According to r2SCAN meta-GGA, tetragonal NdPd4As2 (P4_2/mnm, #136) has a mean ε2 of the transitions between bands from 800 to 2500 nm of 36.7, a mean absorption of a small sphere in water from 700 to 1350 nm of 5.6 μm² per μm³ and a mean absorption of a small sphere in water from 400 to 700 nm of 21.9 μm² per μm³.
At the r2SCAN meta-GGA level, monoclinic Zr5S2 (C2/c, #15) shows a mean ε2 of the transitions between bands from 800 to 2500 nm of 41.5, a mean absorption of a small sphere in water from 700 to 1350 nm of 4.4 μm² per μm³ and a mean absorption of a small sphere in water from 400 to 700 nm of 14.3 μm² per μm³.
According to r2SCAN meta-GGA, tetragonal Fe5Pt4 (I4/mmm, #139) has a mean ε2 of the transitions between bands from 800 to 2500 nm of 36.7, a mean absorption of a small sphere in water from 700 to 1350 nm of 4.7 μm² per μm³ and a mean absorption of a small sphere in water from 400 to 700 nm of 12.4 μm² per μm³.
At the r2SCAN meta-GGA level, cubic Nb6FeAl (Pm-3, #200) shows a mean ε2 of the transitions between bands from 800 to 2500 nm of 73.8, a mean absorption of a small sphere in water from 700 to 1350 nm of 2.86 μm² per μm³ and a mean absorption of a small sphere in water from 400 to 700 nm of 11.8 μm² per μm³.
At the r2SCAN meta-GGA level, MgCu4Sn (F-43m) shows a mean ε2 of the transitions between bands from 800 to 2500 nm of 33.9, a mean absorption of a small sphere in water from 700 to 1350 nm of 1.73 μm² per μm³ and a mean absorption of a small sphere in water from 400 to 700 nm of 11.8 μm² per μm³.
According to r2SCAN meta-GGA, Nb4SiC2 (Cmcm) has a mean ε2 of the transitions between bands from 800 to 2500 nm of 47.8, a mean absorption of a small sphere in water from 700 to 1350 nm of 4.1 μm² per μm³ and a mean absorption of a small sphere in water from 400 to 700 nm of 13.4 μm² per μm³.
According to r2SCAN meta-GGA, tetragonal MnPd4Au3 (I4/mmm, #139) has a mean ε2 of the transitions between bands from 800 to 2500 nm of 27.1, a mean absorption of a small sphere in water from 700 to 1350 nm of 5.6 μm² per μm³ and a mean absorption of a small sphere in water from 400 to 700 nm of 17.7 μm² per μm³.
At the r2SCAN meta-GGA level, monoclinic Pd5Te (C2/m, #12) shows a mean ε2 of the transitions between bands from 800 to 2500 nm of 47.7, a mean absorption of a small sphere in water from 700 to 1350 nm of 4.6 μm² per μm³ and a mean absorption of a small sphere in water from 400 to 700 nm of 18.9 μm² per μm³.
According to r2SCAN meta-GGA, Y2Mn5Co12 (R-3m) has a mean ε2 of the transitions between bands from 800 to 2500 nm of 43.6, a mean absorption of a small sphere in water from 700 to 1350 nm of 4.6 μm² per μm³ and a mean absorption of a small sphere in water from 400 to 700 nm of 13.5 μm² per μm³.
At the r2SCAN meta-GGA level, monoclinic Y2AgAl3 (Cm, #8) shows a mean ε2 of the transitions between bands from 800 to 2500 nm of 34.4, a mean absorption of a small sphere in water from 700 to 1350 nm of 5.7 μm² per μm³ and a mean absorption of a small sphere in water from 400 to 700 nm of 16.0 μm² per μm³.
According to r2SCAN meta-GGA, trigonal HfTa3C2 (P-3m1, #164) has a mean ε2 of the transitions between bands from 800 to 2500 nm of 26.4, a mean absorption of a small sphere in water from 700 to 1350 nm of 5.49 μm² per μm³ and a mean absorption of a small sphere in water from 400 to 700 nm of 12.8 μm² per μm³.
According to r2SCAN meta-GGA, orthorhombic Y3Pd2Si3 (Cmcm, #63) has a mean ε2 of the transitions between bands from 800 to 2500 nm of 27.7, a mean absorption of a small sphere in water from 700 to 1350 nm of 6.1 μm² per μm³ and a mean absorption of a small sphere in water from 400 to 700 nm of 16.9 μm² per μm³.
At the r2SCAN meta-GGA level, rhombohedral MnCo2Al4 (R-3m, #166) shows a mean ε2 of the transitions between bands from 800 to 2500 nm of 25.7, a mean absorption of a small sphere in water from 700 to 1350 nm of 6.4 μm² per μm³ and a mean absorption of a small sphere in water from 400 to 700 nm of 17.4 μm² per μm³.
At the r2SCAN meta-GGA level, PrGeSi (Imma) shows a mean ε2 of the transitions between bands from 800 to 2500 nm of 43.3, a mean absorption of a small sphere in water from 700 to 1350 nm of 4.3 μm² per μm³ and a mean absorption of a small sphere in water from 400 to 700 nm of 15.8 μm² per μm³.
At the r2SCAN+rVV10 level, cubic Ba12In3O4 (Im-3, #204) shows a mean ε2 of the transitions between bands from 800 to 2500 nm of 18.1, a mean absorption of a small sphere in water from 700 to 1350 nm of 11.0 μm² per μm³ and a mean absorption of a small sphere in water from 400 to 700 nm of 28.1 μm² per μm³.
At the r2SCAN meta-GGA level, AlB2-type MnB2 shows a mean ε2 of the transitions between bands from 800 to 2500 nm of 38.8, a mean absorption of a small sphere in water from 700 to 1350 nm of 5.44 μm² per μm³ and a mean absorption of a small sphere in water from 400 to 700 nm of 16.7 μm² per μm³.